First-principles data

compound; symmetry; theory; remark; result
distrontium divanadate; C2/m, #12; DFT-r2SCAN; -; hole eff. mass (directional harmonic avg.) 2.932 m₀
BeCd3HgTe5; P1, #1; DFT-PBEsol; -; "hole eff. mass (directional harmonic avg.) 0.186 m₀; largest normal-mode wavenumber at the simulation cell's Brillouin-zone center 423.5 cm⁻¹; energy relative to the composition-weighted average of BeCd4Te5 and BeHg4Te5 in their I-4 forms 1.312 meV/atom"
MgThN2; Pmmn; DFT-PBEsol; -; "hole eff. mass (directional harmonic avg.) 1.116 m₀; shear modulus (VRH average) 56.03 GPa; VRH-averaged elastic modulus E 142.6 GPa; Poisson's ratio ν_H in the Hill approximation 0.272; aggregate compressional wave velocity V_P 4.842 km/s; polycrystalline transverse sound velocity 2.708 km/s"
SnSi5; P3m1, #156; DFT-r2SCAN; doubtful: the gap is so narrow that the bands may be inverted; hole eff. mass (directional harmonic avg.) 0.194 m₀
NaScSeTe; R3m, #160; vdW-DF-C09; -; "hole eff. mass (directional harmonic avg.) 0.310 m₀; shear modulus (VRH average) 27.50 GPa; VRH-averaged elastic modulus E 67.61 GPa; elastic constant C11 89.56 GPa; elastic constant C12 21.83 GPa"
CsNbO3; R3m; TASK; doubtful; hole eff. mass (directional harmonic avg.) 2.709 m₀
Au2CaSnS3Te; Cm, #8; DFT-PBEsol; doubtful; hole eff. mass (directional harmonic avg.) 0.665 m₀
In3BiTa4O16; P1, #1; r2SCAN+D3(BJ)-ATM; doubtful; hole eff. mass (directional harmonic avg.) 3.692 m₀
GaSeS; Pmna, #53; DFT-PBEsol; doubtful: it relaxed to a cell whose proportions differ from the given one's by over 8%; "hole eff. mass (directional harmonic avg.) 0.632 m₀; shear modulus (VRH average) 16.25 GPa; VRH-averaged elastic modulus E 42.15 GPa; Poisson's ratio ν_H in the Hill approximation 0.297; aggregate compressional wave velocity V_P 3.610 km/s"
Mg2Zn5STe6; R3m, #160; DFT-PBEsol; -; hole eff. mass (directional harmonic avg.) 0.283 m₀
GaSeI; C2/m, #12; DFT (LDA); -; "hole eff. mass (directional harmonic avg.) 0.421 m₀; shear modulus (VRH average) 9.30 GPa; VRH-averaged elastic modulus E 23.89 GPa; Poisson's ratio ν_H in the Hill approximation 0.284"
AuBiW2O8; P-1; DFT-r2SCAN; doubtful; hole eff. mass (directional harmonic avg.) 2.756 m₀
YCuSnSe3; Ama2, #40; DFT-r2SCAN; -; "hole eff. mass (directional harmonic avg.) 1.108 m₀; shear modulus (VRH average) 19.38 GPa; VRH-averaged elastic modulus E 49.65 GPa; largest normal-mode wavenumber at the simulation cell's Brillouin-zone center 205.4 cm⁻¹; Poisson's ratio ν_H in the Hill approximation 0.281; aggregate compressional wave velocity V_P 3.340 km/s"
Sr6STeSe4; C2/m, #12; DFT-PBEsol; -; "hole eff. mass (directional harmonic avg.) 0.413 m₀; shear modulus (VRH average) 28.32 GPa; VRH-averaged elastic modulus E 70.04 GPa; Poisson's ratio ν_H in the Hill approximation 0.236; aggregate compressional wave velocity V_P 4.231 km/s"
BiNbO4; Pbcn; PBEsol+U; -; hole eff. mass (directional harmonic avg.) 1.054 m₀
RbMgSbI6; P312, #149; DFT-r2SCAN; -; hole eff. mass (directional harmonic avg.) 3.576 m₀
lanthanum scandium oxide; P-6m2, #187; LDA (VWN); -; hole eff. mass (directional harmonic avg.) 1.509 m₀
Rb2InScS4; P-3m1, #164; DFT-PBEsol; doubtful; hole eff. mass (directional harmonic avg.) 0.576 m₀
Ba3Zn2O5; Immm, #71; DFT-r2SCAN; doubtful; hole eff. mass (directional harmonic avg.) 1.804 m₀
TlAlSSe; Pm, #6; r2SCAN+D3(BJ); -; hole eff. mass (directional harmonic avg.) 0.295 m₀
ordered ScCuSTe0.5Se0.5; Cm, #8; N12; doubtful: the gap is so narrow that the bands may be inverted; hole eff. mass (directional harmonic avg.) 0.269 m₀
ordered Ga0.2Al0.8N; R3m, #160; mTASK; -; hole eff. mass (directional harmonic avg.) 0.653 m₀
ordered AlAs0.5Sb0.5; R3m, #160; vdW-DF-cx; -; hole eff. mass (directional harmonic avg.) 0.203 m₀
MgLaLuSiO6; R3; DFT-PBEsol; doubtful; hole eff. mass (directional harmonic avg.) 1.735 m₀